{"compound": "face-centered cubic Pt", "system": "Mn substitutional (Mn_Pt), 1 out of 27", "method": "DFT-PBE", "net spin moment of the cell [μB]": 5.024, "largest spin moment on one atom [μB]": 3.737}
{"compound": "CuZnAl4 (100)", "space_group": "I422", "system": "film thickness 6.1 Å", "method": "DFT-PBEsol", "surface energy [J/m2]": 1.13}
{"compound": "Li3Al2GaO6", "space_group": "C2/m", "method": "DFT-PBEsol", "density [g/cm³]": 3.998, "mean distance to the nearest neighbour [Å]": 1.966, "lattice constant a [Å]": 4.923, "lattice constant b [Å]": 8.526, "lattice constant c [Å]": 5.035, "β of the conventional cell [°]": 109.0}
{"compound": "Ti3B2Si", "space_group": "P6_3/mmc", "system": "N-for-B substitution (N_B), 8.33% N doping", "method": "DFT-PBE", "lattice constant a [Å]": 3.147, "lattice constant c [Å]": 18.20, "mean distance from the doped site to its 6 nearest neighbours [Å]": 2.141, "change in volume per atom [%]": -1.161}
{"compound": "YInN2 (001)", "space_group": "I4_1/amd", "system": "film thickness 4.6 Å", "method": "DFT-HSE06", "remark": "doubtful: the step to a band edge, which was taken from another method's bands, may not hold here", "computed band gap [eV]": 0.35}
{"compound": "GeSiN2O (010)", "space_group": "Cm", "system": "film thickness 6.0 Å", "method": "DFT-r2SCAN", "ionization energy [eV]": 6.86}
{"compound": "Ti2MnCo", "space_group": "Fm-3m", "system": "vanadium-for-Ti substitution, 1 out of 16", "method": "DFT-PBEsol", "lattice constant a [Å]": 5.842, "mean distance from the doped site to its 8 nearest neighbours [Å]": 2.498, "change in volume per atom [%]": -0.540}
{"compound": "Ti4CrFe2Ni", "space_group": "R3m", "method": "DFT-r2SCAN", "density of states within about 0.4 eV of the Fermi level [states/eV per atom]": 0.723}
{"compound": "AgTlSe2 (11-20)", "space_group": "R3m", "system": "film thickness 4.3 Å", "method": "PBEsol+D3(BJ)", "electron affinity [eV]": 4.51}
{"compound": "Bi3SbTe6", "space_group": "Cm", "system": "2D sheet, 1 ML", "method": "DFT-r2SCAN", "remark": "doubtful", "ionization energy [eV]": 5.44}
{"compound": "ordered LiInTa1.5Nb0.5N4", "space_group": "C222", "method": "DFT-PBE", "remark": "doubtful: it includes the strain energy of another functional's geometry", "energy of mixing from LiInTa2N4 and LiInNb2N4 in the I-4m2 structure [meV/atom]": -13.38}
{"compound": "Sb2Te3", "system": "sheet", "method": "AM05", "electron affinity [eV]": 4.31}
{"compound": "ordered Mg0.5Zn0.5S0.5Se0.5 (11-20)", "space_group": "P3m1", "system": "film thickness 4.1 Å", "method": "RPBE", "ionization energy [eV]": 6.23}
{"compound": "hafnon (HfSiO4)", "system": "(110) surface plane, film thickness 4.7 Å", "method": "DFT-PBEsol", "ionization energy [eV]": 7.87}
{"compound": "Nb2CN", "space_group": "P-3m1", "system": "(10-10) surface, 10.4 Å film", "method": "DFT-PBE", "work function [eV]": 3.52}
{"compound": "GaAl2N3", "space_group": "Pm", "system": "Ti substituting for Ga (site 1 of 2), 1 in 4", "method": "revPBE", "remark": "doubtful: it includes the strain energy of another functional's geometry", "substitution energy [eV]": -0.50}
{"compound": "PbSi2Ge3 (010)", "space_group": "Imm2", "system": "film thickness 6.1 Å", "method": "DFT-PBEsol", "density of states within about 0.2 eV of the Fermi level [states/eV per atom]": 0.274}
{"compound": "IrCuAl4", "space_group": "I422", "method": "DFT-PBEsol", "density of states within about 0.4 eV of the Fermi level [states/eV per atom]": 0.405}
{"compound": "InCu3O2 (0001)", "space_group": "R-3m", "system": "film thickness 13.0 Å", "method": "PBE+D3", "electron affinity [eV]": 3.98}
{"compound": "TaAs (100)", "space_group": "I4_1md", "system": "film thickness 5.2 Å", "method": "DFT-HSE06", "work function [eV]": 4.69}
{"compound": "rock-salt ZrN", "system": "neutral O interstitial (O_i), Zr-rich case, periodic cell with 32 atoms", "method": "rSCAN", "remark": "doubtful: it includes the strain energy of another functional's geometry", "defect formation energy [eV]": -0.27}
{"compound": "MgSb2 (010)", "space_group": "P2_1/m", "system": "film thickness 6.1 Å", "method": "DFT-PBEsol", "work function [eV]": 4.06}
{"compound": "YScInN3", "space_group": "I4mm", "system": "Si-for-N substitution (Si_N) (next to 4 In, 1 Sc and 1 Y), 1 out of 15", "method": "DFT-PBEsol", "substitution energy [eV]": 4.06}
{"compound": "TiGeSi (001)", "space_group": "C2/c", "system": "film thickness 8.6 Å", "method": "DFT-PBEsol", "mean distance to the nearest neighbour [Å]": 2.526, "distance between the film's outermost nuclei [Å]": 6.822, "shortest distance between two atoms [Å]": 2.440}
{"compound": "Fe3Co3NiPd2", "space_group": "P31m", "method": "EAM (force field)", "bulk modulus [GPa]": 154}
{"compound": "Na3YCl6 (11-20)", "space_group": "R-3", "system": "film thickness 7.0 Å", "method": "DFT-r2SCAN", "remark": "doubtful: it includes the strain energy of another functional's geometry", "surface energy [J/m2]": 0.31}
{"compound": "α-MoSi2 (001)", "space_group": "I4/mmm", "system": "film thickness 7.8 Å", "method": "DFT-PBEsol", "density of states within about 0.2 eV of the Fermi level [states/eV per atom]": 0.484}
{"compound": "ordered In0.25Ga0.75Sb", "space_group": "P-43m", "method": "DFT-r2SCAN", "highest zone-centre vibration of the computed cell [cm⁻¹]": 209.3, "energy of mixing from InSb and GaSb in the F-43m structure [meV/atom]": 16.18}
{"compound": "In2AlAsSb2", "space_group": "P3m1", "method": "DFT-PBE", "computed gap between filled and empty levels [eV]": 0.000}
{"compound": "SiPb (10-10)", "space_group": "P6_3mc", "system": "film thickness 11.5 Å", "method": "DFT-PBE", "density of states within about 0.2 eV of the Fermi level [states/eV per atom]": 0.107}
{"compound": "CuSbPCl", "space_group": "P3m1", "system": "2D sheet, 3 ML", "method": "PBEsol+D3", "remark": "doubtful", "work function [eV]": 6.33}
{"compound": "AlN", "space_group": "F-43m", "method": "DFT-PBE", "lattice constant a [Å]": 4.406, "observed": "a = 4.38 Å (zincblende, 298 K)"}